Simulation summary

rev-vdW-DF2//r2SCAN+rVV10 predicts that H2 adsorbed on β-Si3N4(0001) with 6.0 OH and 6.0 NH per nm², carrying the product of O-H* + MoO2Br2 → O-MoO2Br* + HBr (1.50 nm² of surface per supercell) (remark: not checked against measurements; the reference surface relaxed to a lower form; the slab has a lower form) has a molecular adsorption energy (negative if bound) of -0.06 eV.

optB88-vdW//r2SCAN+rVV10 predicts that H2 adsorbed on methylated amorphous SiO2 (a model of SiOCH), with 2.8 Si-CH3 and 1.4 OH per nm², carrying the product of O-H* + MoO2Br2 → O-MoO2Br* + HBr (1.45 nm² cell) (remark: not checked against measurements; one patch of a glass that a learned potential made; the slab may have a lower form) has a molecular adsorption energy (negative if bound) of -0.09 eV.

optB88-vdW//r2SCAN+rVV10 predicts that bis(ethylcyclopentadienyl)ruthenium adsorbed on a full inhibitor layer of chlorotrimethylsilane (bound by SiMe3Cl → SiC3H9* + Cl*; 2.2 per nm²), less one molecule per cell, on pristine (100) surface of TiN (1.78 nm² of surface per supercell) (remark: not checked against measurements) has a molecular adsorption energy (negative if bound) of -1.69 eV.

rev-vdW-DF2//r2SCAN+rVV10 predicts that HfCl4 adsorbed on a full inhibitor layer of butanoic acid (bound by nPrCOOH → C4H7O* + O* + ½ H2; 4.0 per nm²), less one molecule per cell, on bare W(110) (1.48 nm² cell) (remark: not checked against measurements) has a molecular adsorption energy (negative if bound) of -1.71 eV.

rev-vdW-DF2//r2SCAN+rVV10 gives tetrakis(ethylmethylamido)hafnium adsorbed on a full inhibitor layer of acetylacetone (enol) (bound by Hacac + OH* → C5H7O2* + H2O; 3.3 per nm²) on amorphous HfO2 with 6.7×10¹⁴ OH/cm² (1.19 nm² of surface per supercell) (remark: not checked against measurements; crowded by its periodic images; one patch of a glass that a learned potential made) a molecular adsorption energy (negative if bound) of -0.69 eV.

RPBE//r2SCAN+rVV10 gives butanethiol adsorbed on pristine Cu(100) (1.01 nm² of surface per supercell) (remark: not checked against measurements) a molecular adsorption energy (negative if bound) of 0.11 eV.

optB88-vdW//r2SCAN+rVV10 predicts that bis(cyclopentadienyl)ruthenium adsorbed on a full inhibitor layer of 3-hexyne (bound by hexyne → C6H9* + ½ H2; 3.2 per nm²) on pristine Ru(0001) (1.57 nm² of surface per supercell) (remark: not checked against measurements) has a molecular adsorption energy (negative if bound) of -0.79 eV.

HSE06-D3(BJ)//r2SCAN+rVV10 gives HfCl4 adsorbed on a full inhibitor layer of bis(dimethylamino)dimethylsilane (bound by SiMe2(NMe2)2 + H* → SiC4H12N* + C2H7N; 2.3 per nm²), less one molecule per cell, on hydroxylated (-111) surface of monoclinic ZrO2, with 4.5 bridging OH groups per nm² (1.33 nm² of surface per supercell) (remark: not checked against measurements; includes a rearrangement of the surface) a molecular adsorption energy (negative if bound) of -3.61 eV.

optB88-vdW//r2SCAN+rVV10 gives MoF6 adsorbed on a full inhibitor layer of ethanol (bound by EtOH + OH* → C2H5O* + H2O; 5.4 per nm²), less one molecule per cell, on amorphous Al2O3 with 7.2 OH per nm² (1.11 nm² cell) (remark: not checked against measurements; one patch of a glass that a learned potential made; the slab has a lower form) a molecular adsorption energy (negative if bound) of -0.97 eV.

optB88-vdW//r2SCAN+rVV10 gives MoCl5 adsorbed on a full inhibitor layer of 1-octanethiol (bound by OctSH → C8H17S* + ½ H2; 5.9 per nm²) on pristine Mo(110) (1.54 nm² of surface per supercell) (remark: not checked against measurements; the adsorbed precursor is ionized, so this holds only at about one per cell) a molecular adsorption energy (negative if bound) of -1.20 eV.

rev-vdW-DF2//r2SCAN+rVV10 predicts that MoF6 adsorbed on pristine Co(0001) (0.84 nm² of surface per supercell) (remark: this method missed its lab check on desorption) has a molecular adsorption energy (negative if bound) of -1.21 eV.